Simulation summary

According to r²SCAN+rVV10, triclinic Co2AsPO8 (space group P-1) has an excess enthalpy over a mechanical mixture of C2/m CoAsO4 and C2/m CoPO4 of 5.690 meV atom⁻¹.